Simulation summary

With CCSD(T)//ωB97X-D3(BJ), we obtain for the gas-phase dissociative ionization e⁻ + EtCOOH → C2H5 + HOCO⁺ + 2 e⁻ (parent molecule: propionic acid) a thermochemical threshold energy at 0 K of 12.02 eV.